{"formula": "BaRhSO6", "sg": "P312, trigonal", "xc": "optPBE-vdW", "remark": "doubtful: the average over energy may be far from the value at the Fermi level itself, and can even change the other way", "average DOS within approximately ±0.2 eV of the Fermi level [states/eV per atom]": 0.542}